Simulation summary

TbPdSb2 in P4/nmm; r²SCAN; permittivity at 633 nm (ε1) -5.7; permittivity at 633 nm (ε2) 9.6
NiIr5S8 in F-43m; r²SCAN; permittivity at 633 nm (ε1) 7.6; permittivity at 633 nm (ε2) 7.9
Sr2Sc2Ge2O in I4/mmm; r²SCAN; permittivity at 633 nm (ε1) 5.3; permittivity at 633 nm (ε2) 11
Sr7Al13 in P-3m1; r²SCAN; permittivity at 633 nm (ε1) -1.3; permittivity at 633 nm (ε2) 18
TiTa2C3 in Immm; r²SCAN; permittivity at 633 nm (ε1) -1.3; permittivity at 633 nm (ε2) 8.4
LaOs2Si2 in I4/mmm; r²SCAN; permittivity at 633 nm (ε1) 5.2; permittivity at 633 nm (ε2) 9.1
LaY2Ni4In2 in C2/m; r²SCAN; permittivity at 633 nm (ε1) -2.7; permittivity at 633 nm (ε2) 18
La2ZnIn3 in Pmm2; r²SCAN; permittivity at 633 nm (ε1) -3.2; permittivity at 633 nm (ε2) 18
Rh4Ir2Pt3 in C2/m; r²SCAN; permittivity at 633 nm (ε1) -32; permittivity at 633 nm (ε2) 31
MgPdAl in Pbcm; r²SCAN; permittivity at 633 nm (ε1) -10; permittivity at 633 nm (ε2) 16
NdPdScTe3 in P21/m; r²SCAN+rVV10; permittivity at 633 nm (ε1) 15; permittivity at 633 nm (ε2) 15
TlCePdSe3 in P21/m; r²SCAN+rVV10; permittivity at 633 nm (ε1) 7.8; permittivity at 633 nm (ε2) 7.3
Ba2YTiO6 in Fm-3m; r²SCAN; permittivity at 633 nm (ε1) 3.3; permittivity at 633 nm (ε2) 0.79
CuAu4ZnAl2 in R-3m; r²SCAN; permittivity at 633 nm (ε1) -11; permittivity at 633 nm (ε2) 20
HfNiZn11 in C2/m; r²SCAN; permittivity at 633 nm (ε1) 0.59; permittivity at 633 nm (ε2) 21
AgInGaSn in Pmm2; r²SCAN; permittivity at 633 nm (ε1) -35; permittivity at 633 nm (ε2) 23